{"compound": "ZrSi2C3", "space_group": "Pmm2", "system": "neutral interstitial H, 24-atom cell, from the pure elements", "method": "r2SCAN+rVV10+SOC", "formation enthalpy [eV]": 0.61}
{"compound": "zinc telluride", "space_group": "R-3m", "system": "neutral vacant Te site, 28-atom cell, Te-rich", "method": "HSE06+D3(BJ)", "formation enthalpy [eV]": 2.72}
{"compound": "ordered InAs0.5Sb0.5", "space_group": "Pm", "system": "neutral vacant In site (site 6 of 6), 24-atom cell, from the pure elements", "method": "r2SCAN+SOC", "formation enthalpy [eV]": 3.28}
{"compound": "IrAgBi2O8", "space_group": "P2/m", "system": "neutral vacant O site (site 2 of 3), 24-atom cell, from the pure elements", "method": "hybrid DFT (HSE06)", "remark": "doubtful: it includes the strain energy of another functional's geometry", "formation enthalpy [eV]": 1.02}
{"compound": "NiSn2", "space_group": "Fm-3m", "system": "neutral Sn-on-Ni antisite, 24-atom cell, Sn-rich", "method": "DFT (r2SCAN)", "remark": "doubtful", "formation enthalpy [eV]": 2.65}
{"compound": "CsCaN3O6", "space_group": "R3", "system": "neutral vacant Ca site, 44-atom cell, from the pure elements", "method": "hybrid DFT (HSE06)", "remark": "doubtful: it includes the strain energy of another functional's geometry", "formation enthalpy [eV]": 9.32}
{"compound": "Rh2Te", "space_group": "P31m", "system": "neutral vacant Te site (site 1 of 2), 27-atom cell, Rh-rich", "method": "DFT (r2SCAN)", "formation enthalpy [eV]": 2.97}
{"compound": "ordered ZnS0.5Se0.5", "space_group": "P1", "system": "neutral vacant S site (site 3 of 3), 36-atom cell, from the pure elements", "method": "SG4", "remark": "doubtful: it includes the strain energy of another functional's geometry", "formation enthalpy [eV]": 3.63}
{"compound": "Y2MnIr4Si3", "space_group": "P-4m2", "system": "neutral Y vacancy, 30-atom cell, from the pure elements", "method": "hybrid DFT (HSE06)", "remark": "not the ground state; doubtful: it includes the strain energy of another functional's geometry", "formation enthalpy [eV]": 4.54}
{"compound": "Sn3Ge4Si5", "space_group": "P1", "system": "neutral vacant Ge site (site 4 of 4), 24-atom cell, from the pure elements", "method": "optB86b-vdW", "remark": "doubtful: it includes the strain energy of another functional's geometry", "formation enthalpy [eV]": 1.18}
{"compound": "Y8InSn5", "space_group": "I-4", "system": "neutral vacant Y site (site 2 of 2), 28-atom cell, from the pure elements", "method": "hybrid DFT (HSE06)", "remark": "doubtful: it includes the strain energy of another functional's geometry", "formation enthalpy [eV]": 3.23}
{"compound": "CaMnRhP2", "space_group": "I-4m2", "system": "neutral vacant Rh site, 25-atom cell, from the pure elements", "method": "DFT-PBEsol", "formation enthalpy [eV]": 2.05}
{"compound": "LaScAl2", "space_group": "Fm-3m", "system": "neutral Sc-on-La antisite, 64-atom cell, from the pure elements", "method": "PET-MAD-S 1.6 (machine-learned potential)", "formation enthalpy [eV]": -0.07}
{"compound": "Zn7S4Se3", "space_group": "Cm", "system": "neutral S vacancy (site 1 of 4), 28-atom cell, from the pure elements", "method": "DFT (r2SCAN)", "formation enthalpy [eV]": 4.06}
{"compound": "Ta2PdSe6", "space_group": "C2/m", "system": "neutral vacant Se site (site 2 of 3), 27-atom cell, from the pure elements", "method": "hybrid DFT (HSE06)", "remark": "doubtful: it includes the strain energy of another functional's geometry", "formation enthalpy [eV]": 2.28}
{"compound": "K3Ag2F7", "space_group": "Ccce", "system": "neutral vacant F site (site 2 of 3), 24-atom cell, from the pure elements", "method": "DFT-PBEsol", "formation enthalpy [eV]": 2.68}